Calculated properties

Calculations on V(Ca)× in CaCuAl (space group I4/mmm) (simulation box of 30 atoms) with MS-PBEl yield an electronic DOS in a window of about ±0.4 eV centered on the Fermi energy of 0.393 states/eV per atom.